First-principles data

crystal	space group	case	functional	remark	result
SnGe	F-43m	-	RPBE	doubtful	average DOS within approximately ±0.2 eV of the Fermi level 0.029 states/eV per atom
L10 NiZn	P4/mmm	(110) surface, 11.5 Å thick	LDA	doubtful	average DOS within approximately ±0.2 eV of the Fermi level 0.358 states/eV per atom
Mn2NiZn	P4/mmm	(110) surface, 8.3 Å film	GGA-PBE	-	average DOS within approximately ±0.2 eV of the Fermi level 0.572 states/eV per atom; spin polarisation of the electronic states near the Fermi level -26.41 %; largest atomic spin magnetic moment 3.750 μB
LiSc2Ga2	P4/mbm	-	LDA	-	average DOS within approximately ±0.2 eV of the Fermi level 0.764 states/eV per atom
costibite cobalt sulfoantimonide	-	(100) surface, 9.0 Å thick	r²SCAN	-	average DOS within approximately ±0.2 eV of the Fermi level 0.549 states/eV per atom
SnCuO2	P4mm	-	r2SCAN+SOC	doubtful	average DOS within approximately ±0.2 eV of the Fermi level 0.296 states/eV per atom
TiSi	Cmmm	(100) surface, 7.2 Å film	GGA-PBEsol	-	average DOS within approximately ±0.2 eV of the Fermi level 0.705 states/eV per atom
CuSn4	Ccce	-	WC	-	average DOS within approximately ±0.2 eV of the Fermi level 0.434 states/eV per atom; Hill-averaged shear modulus G_H 18.72 GPa; polycrystalline Young's modulus (Hill) 50.96 GPa; polycrystalline Poisson's ratio ν (Hill average) 0.361; longitudinal wave velocity of the polycrystalline aggregate 3.392 km s⁻¹; aggregate shear-wave velocity V_S 1.580 km s⁻¹